First-principles data

compound & space group & theory & result \\
\hline
LuYCu2Sn2 & P3m1 & DFT (PBEsol) & intrinsic (phonon-limited) resistivity along the easy transport direction at 300 K 14.99 μΩ-cm; ratio of the largest to the smallest principal resistivity 3.05; electron-phonon resistivity at 77 K in the Ziman approximation 3.34 μΩ-cm; temperature coefficient of the phonon-limited resistivity at 300 K 0.35 % per K; Drude transport lifetime τ$_{tr}$ at T = 300 K 45.4 fs; PBEsol plasma energy 2.36 eV \\
LiNi$_{2}$P$_{2}$ & I4/mmm, No. 139 & DFT (r2SCAN) & intrinsic (phonon-limited) resistivity along the easy transport direction at 300 K 18.59 μΩ-cm; ratio of the largest to the smallest principal resistivity 1.20; phonon-limited resistivity at 77 K from the Ziman formula (r2SCAN) 2.74 μΩ-cm; phonon-limited temperature coefficient of resistivity α (r2SCAN, 300 K) 0.39 % per K; Drude momentum relaxation time at T = 300 K calculated with r²SCAN 11.4 fs; r2SCAN plasma frequency 4.52 eV \\
LiYCu$_{2}$Al$_{2}$ & Cmmm, No. 65 & DFT (r2SCAN) & intrinsic (phonon-limited) resistivity along the easy transport direction at 300 K 13.51 μΩ-cm; ratio of the largest to the smallest principal resistivity 2.00; phonon-limited resistivity at 77 K from the Ziman formula (r2SCAN) 2.74 μΩ-cm; phonon-limited temperature coefficient of resistivity α (r2SCAN, 300 K) 0.373 % per K; Drude momentum relaxation time at T = 300 K calculated with r²SCAN 10.7 fs; r2SCAN plasma frequency 4.96 eV \\
NbCoP2 & P63/mmc & DFT (r2SCAN) & intrinsic (phonon-limited) resistivity along the easy transport direction at 300 K 13.58 μΩ-cm; ratio of the largest to the smallest principal resistivity 1.90; phonon-limited resistivity at 77 K from the Ziman formula (r2SCAN) 1.67 μΩ-cm; phonon-limited temperature coefficient of resistivity α (r2SCAN, 300 K) 0.41 % per K; Drude momentum relaxation time at T = 300 K calculated with r²SCAN 15.9 fs; r2SCAN plasma frequency 3.94 eV \\
Pt5InP & P4/mmm & DFT (PBEsol) & intrinsic (phonon-limited) resistivity along the easy transport direction at 300 K 12.87 μΩ-cm; ratio of the largest to the smallest principal resistivity 1.41; electron-phonon resistivity at 77 K in the Ziman approximation 3.05 μΩ-cm; temperature coefficient of the phonon-limited resistivity at 300 K 0.35 % per K; Drude transport lifetime τ$_{tr}$ at T = 300 K 27.1 fs; PBEsol plasma energy 3.37 eV \\
Ca$_{2}$Ni$_{2}$GaC & Immm, No. 71 & DFT (r2SCAN) & intrinsic (phonon-limited) resistivity along the easy transport direction at 300 K 7.41 μΩ-cm \\
SrGa$_{2}$Al$_{2}$ & I4/mmm, No. 139 & DFT (PBEsol) & intrinsic (phonon-limited) resistivity along the easy transport direction at 300 K 17.24 μΩ-cm; ratio of the largest to the smallest principal resistivity 2.61; electron-phonon resistivity at 77 K in the Ziman approximation 3.58 μΩ-cm; temperature coefficient of the phonon-limited resistivity at 300 K 0.36 % per K; Drude transport lifetime τ$_{tr}$ at T = 300 K 11.5 fs; PBEsol plasma energy 4.43 eV \\
MgHf & P4/nmm, No. 129 & DFT (PBEsol) & intrinsic (phonon-limited) resistivity along the easy transport direction at 300 K 15.22 μΩ-cm; ratio of the largest to the smallest principal resistivity 2.09; electron-phonon resistivity at 77 K in the Ziman approximation 3.22 μΩ-cm; temperature coefficient of the phonon-limited resistivity at 300 K 0.356 % per K; Drude transport lifetime τ$_{tr}$ at T = 300 K 16.5 fs; PBEsol plasma energy 4.01 eV \\
MgPdH & P2$_{1}$3, No. 198 & DFT (PBEsol) & intrinsic (phonon-limited) resistivity along the easy transport direction at 300 K 20.20 μΩ-cm; ratio of the largest to the smallest principal resistivity 1.00; electron-phonon resistivity at 77 K in the Ziman approximation 2.99 μΩ-cm; temperature coefficient of the phonon-limited resistivity at 300 K 0.43 % per K; Drude transport lifetime τ$_{tr}$ at T = 300 K 30.0 fs; PBEsol plasma energy 2.84 eV \\
beta-niobium monohydride & - & DFT (PBEsol) & intrinsic (phonon-limited) resistivity along the easy transport direction at 300 K 8.43 μΩ-cm; ratio of the largest to the smallest principal resistivity 1.14; resistivity of a square wire of width 8 nm at 300 K 19.9 μΩ-cm \\
HfNbN$_{2}$ & P6$_{3}$/mmc, No. 194 & DFT (PBEsol) & intrinsic (phonon-limited) resistivity along the easy transport direction at 300 K 30.39 μΩ-cm; ratio of the largest to the smallest principal resistivity 1.98; electron-phonon resistivity at 77 K in the Ziman approximation 5.41 μΩ-cm; temperature coefficient of the phonon-limited resistivity at 300 K 0.42 % per K; Drude transport lifetime τ$_{tr}$ at T = 300 K 3.7 fs; PBEsol plasma energy 5.39 eV \\
SrYNi$_{2}$P$_{2}$ & P6$_{3}$/mmc, No. 194 & DFT (r2SCAN) & intrinsic (phonon-limited) resistivity along the easy transport direction at 300 K 13.08 μΩ-cm; ratio of the largest to the smallest principal resistivity 14.44; phonon-limited resistivity at 77 K from the Ziman formula (r2SCAN) 2.31 μΩ-cm; phonon-limited temperature coefficient of resistivity α (r2SCAN, 300 K) 0.385 % per K; Drude momentum relaxation time at T = 300 K calculated with r²SCAN 17.9 fs; r2SCAN plasma frequency 3.79 eV \\